Computed values

At the GLLB-SC level, GeSi5N8 (space group Pm) shows a mean electron mass of 0.43 m_e. According to GGA-PBEsol, Cd<sub>5</sub>S<sub>4</sub>Se (space group R3m) ((10-10) biaxial strain, ε<sub>∥</sub> = +1.6%, ε<sub>⊥</sub> = 0) has an energy relative to the unstrained cell of 4.485 meV/atom and a mean in-plane stress, positive in tension of 1.999 GPa.